At the r2SCAN meta-GGA level, a vacant oxygen site adjacent to an yttrium atom occupying a hafnium lattice site (VO–YHf) in zircon-type hafnium silicate (defect charge of +1) shows a Bader charge of O (one atom 2.1 Å from the defect's centre) of -1.51 e, a Bader charge of O (mean over 3 atoms 2.4 Å from the defect's centre) of -1.51 e, a Bader charge of O (one atom 2.5 Å from the defect's centre) of -1.51 e, a Bader charge of Si (one atom 3.0 Å from the defect's centre) of 3.19 e, a Bader charge of Hf (one atom 3.0 Å from the defect's centre) of 2.72 e and a Bader charge of O (mean over 3 atoms 3.2 Å from the defect's centre) of -1.49 e.
At the r2SCAN meta-GGA level, a vacant oxygen site adjacent to a fluorine atom occupying an oxygen lattice site (VO–FO) in α-tin monoxide in #129 (defect charge of +1) shows a Bader charge of O (one atom 4.1 Å from the defect's centre) of -1.32 e, a Bader charge of O (mean over 2 atoms 4.8 Å from the defect's centre) of -1.31 e and a Bader charge of O (one atom 4.9 Å from the defect's centre) of -1.31 e.